Simulation summary

N12 gives hexagonal InCu (No. 194) (remark: doubtful) a density of states within about 0.4 eV of the Fermi level of 0.383 states/eV per atom.
HSE06 predicts that the tetragonal SnAg₂CaS₄ (100) surface (No. 121) (thickness t = 12.2 Å) has a theoretical band gap of 2.40 eV.